Crystal & Space group & System & Functional & Remark & Substitution energy [eV] \\
\hline
double perovskite La$_2$MgGeO$_6$ & - & Ca replacing La (Ca$_{La}$), substitution level 1/8 & PBEsol & - & 3.59 \\
B1 hafnium carbide & - & Ga replacing Hf (Ga$_{Hf}$), substitution level 1/16 & SevenNet-0 (machine-learned potential) & - & 4.41 \\
ordered AgBS$_{1.5}$Se$_{0.5}$ & C2 & Te replacing S (Te$_{S}$) (site 2 of 2), substitution level 1/12 & HSE06 & doubtful: it includes the strain energy of another functional's geometry & 1.22 \\
Pt$_3$VSe$_5$Te$_3$ & P3m1 & Sb replacing Te (Sb$_{Te}$) (site 2 of 3), substitution level 1/9 & r²SCAN+D3(BJ) & - & 0.13 \\
IrY$_2$Si$_2$ & C2/m & Ag replacing Ir (Ag$_{Ir}$), substitution level 1/6 & PET-OMat-S (machine-learned potential) & - & 1.74 \\
ilmenite magnesium titanate & - & Pd replacing Ti (Pd$_{Ti}$), substitution level 1/8 & r²SCAN+rVV10 & - & 9.05 \\
Al$_2$Ga$_5$As$_6$Sb & R3m & Sn replacing Al (Sn$_{Al}$) (next to 4 As), substitution level 1/6 & HSE06 & doubtful: it includes the strain energy of another functional's geometry & 2.02 \\
Al$_2$Ga$_2$La & I4/mmm & Lu replacing La (Lu$_{La}$), substitution level 1/9 & r2SCAN & - & 1.26 \\
ordered W$_{0.75}$Mo$_{0.25}$S$_{1.5}$Se$_{0.5}$ & Imm2 & Te replacing Se (Te$_{Se}$), substitution level 1/4 & r²SCAN+D3(BJ) & - & 0.99 \\
Ta$_4$BaO$_6$ & P4/mmm & Sr replacing Ba (Sr$_{Ba}$), substitution level 1/4 & vdW-DF2 & doubtful: it includes the strain energy of another functional's geometry & 0.16 \\
NbTaCAs & P-6m2 & Si replacing As (Si$_{As}$) (next to 6 Nb), substitution level 1/8 & r2SCAN & - & 0.57 \\
Al$_3$Pt$_5$ & Pbam & Ir replacing Pt (Ir$_{Pt}$) (next to 5 Al and 7 Pt), substitution level 1/20 & PBEsol & - & 0.41 \\